DFT results

Task: estimate the PET-MAD-S 1.6 (machine-learned potential) result for L12 Cu3Ag.
Answer: formation energy per atom 0.09 eV atom⁻¹

Task: estimate the PBEsol result for Li2Be2PAs in P-6m2, hexagonal (remark: without LO-TO splitting).
Answer: ω_max(Γ) 662 cm-1